Computed values

rigid-ion Morse (force field) run on monoclinic gadolinium oxide [C2/m], -1.2% biaxial strain in the (001) plane finished: strain energy = 2.609 meV per atom, avg. in-plane stress (+ = tension) = -2.442 GPa
DFT (PBE) run on CrMnP2 [P-3m1] finished: electronic density of states near the Fermi level (within about 0.2 eV) = 0.610 states/eV per atom, mean Fermi velocity ⟨vF⟩ = 2.823 10⁵ m/s, electron spin polarization in an energy window around EF = -6.25 %, highest spin magnetic moment among all atomic sites = 1.605 Bohr magnetons
PBE+D3(BJ) run on La3AgSiS7 [P63], -1% biaxial strain in the (0001) plane finished: calculated band gap Eg = 1.91 eV
DFT (PBEsol) run on GeSi2N4 [Cc], -1% biaxial strain in the (001) plane finished: electron effective mass m* = 0.72 m_0